{"compound": "MnFeCo2Ni4", "space_group": "#25", "method": "PET-OMat-S (machine-learned potential)", "formation energy from the elements [eV atom⁻¹]": -0.1}